With r2SCAN+U+rVV10, we obtain for RbVBr<sub>3</sub> [P6<sub>3</sub>cm] a magnetization M of 0.0 μ_B/atom.
With r²SCAN, we obtain for Au2MnGe [Pmma] a magnetization M of 0.0 μ_B/atom.
Calculations on SrPuO2Br [P21/m] with r2SCAN+U yield a magnetization M of 0.0 μ_B/atom.
With r²SCAN, we obtain for Lu<sub>2</sub>CoGe<sub>2</sub> [C2/m] a magnetization M of 0.0 μ_B/atom.